SrCuSn2 (space group Cmcm); DFT (r2SCAN); percentage change in lattice constant a for a volume change of 1% 0.48; per cent change in b-axis length for a unit-cell volume change of 1 per cent 0.25; percent change in lattice parameter c per 1% change in volume 0.27
hexagonal Ni2In (space group #194); DFT (r2SCAN); percentage change in lattice constant a for a volume change of 1% 0.31; percent change in lattice parameter c per 1% change in volume 0.37
SnB5O7F3 (space group Cmc21); DFT (r2SCAN); percentage change in lattice constant a for a volume change of 1% 0.11; per cent change in b-axis length for a unit-cell volume change of 1 per cent 0.44; percent change in lattice parameter c per 1% change in volume 0.44
Bi2WO6 (space group #12); DFT (r2SCAN); percentage change in lattice constant a for a volume change of 1% 0.54; per cent change in b-axis length for a unit-cell volume change of 1 per cent 0.09; percent change in lattice parameter c per 1% change in volume 0.41
3R graphite (C); r²SCAN+rVV10; percentage change in lattice constant a for a volume change of 1% 0.03; percent change in lattice parameter c per 1% change in volume 0.94
ordered TiGe1.5Si0.5 (space group #51); DFT (r2SCAN); percentage change in lattice constant a for a volume change of 1% 0.23; per cent change in b-axis length for a unit-cell volume change of 1 per cent 0.28; percent change in lattice parameter c per 1% change in volume 0.49
C6H8MnO4S2 (space group #18); r²SCAN+rVV10; percentage change in lattice constant a for a volume change of 1% 0.73; per cent change in b-axis length for a unit-cell volume change of 1 per cent -0.03; percent change in lattice parameter c per 1% change in volume 0.30
RbNdTe4 (space group P4/nbm); r²SCAN+rVV10; percentage change in lattice constant a for a volume change of 1% 0.21; percent change in lattice parameter c per 1% change in volume 0.57